Computed values

Calculations on a surface As atom (bonded to 3 Ga, and to Ga of the adsorbate; 0.1 Å below the adsorbate-free surface's top heavy atom) beside intact adsorbed GaMe3 on GaAs(110) (clean surface) (coverage 0.74 per nm²) with r2SCAN+rVV10 (remark: at best metastable, as a reacted form is lower) yield a shortest As–Ga bond of 2.42 Å, a max. As-Ga bond distance of 2.49 Å and an interatomic distance of the As-Ga bond (substrate to adsorbate) of 2.68 Å.